Calculated properties

FOTi (#84) by DFT-r2SCAN (remark: the magnetic order is undecided) -> magnetic moment 0.3 μB per atom
Fe3GaSn2 (#191) by DFT-r2SCAN -> magnetic moment 0.0 μB per atom